Computed values

According to DFT (PBEsol), MnPd3Ni12 (No. 123) has a transverse speed of sound in a polycrystal of 3.089 km/s and an elastic Debye temperature of 457.2 K.
At the DFT (r2SCAN) level, WCo7 (Fm-3m) shows a density of states within about 0.2 eV of the Fermi level of 0.901 states/eV per atom, a spin polarisation near the Fermi level of -52.93 %, a shear modulus (Hill average) of 90.82 GPa, a Young's modulus (Hill average) of 241.7 GPa, an elastic constant C11 of 290.6 GPa and an elastic constant C12 of 211.8 GPa.
At the DFT (PBEsol) level, GdMnTiSn2 (No. 119) (remark: not the ground state; doubtful) shows a formation energy of -0.3 eV per atom.
At the r2SCAN+D4 level, Al2SeSCl2 (No. 6) shows a volume of 25 Å³ per atom.
At the hybrid DFT (HSE06) level, MoFeIr2 (No. 123) (+1.2% uniaxial strain along [001]) shows a calculated band gap of 0.0 eV.
According to PET-MAD-S 1.6 (machine-learned potential), Mg3La4Ag (No. 123) has a shear modulus (Hill average) of 8.84 GPa, a Young's modulus (Hill average) of 24.48 GPa, an elastic constant C11 of 39.34 GPa, an elastic constant C12 of 36.89 GPa, an elastic constant C13 of 33.41 GPa and an elastic constant C33 of 35.79 GPa.
At the DFT (PBEsol) level, an isolated sheet of ZrSnSe4 (-0.5% biaxial strain in its plane) shows a work function of 5.8 eV.
According to r2SCAN+D3(BJ), Hf3ZrS8 (No. 166) (+1.2% uniaxial strain along [1-100]) has a volume of 23 Å³ per atom.
At the DFT (LDA) level, AgZnTe2 (No. 38) shows a density of states within about 0.4 eV of the Fermi level of 0.536 states/eV per atom.
At the MACE-MPA-0 (machine-learned potential) level, In3Ga5P5As3 (Pmm2) shows an elastic Debye temperature of 307.8 K.
According to hybrid DFT (HSE06), Hf3TiO8 (No. 166) (at 8 GPa) has a volume of 10 Å³ per atom.
At the SOGGA level, orthorhombic perovskite ScVO3 (+1% uniaxial strain along [010]) shows a calculated band gap of 0.0 eV.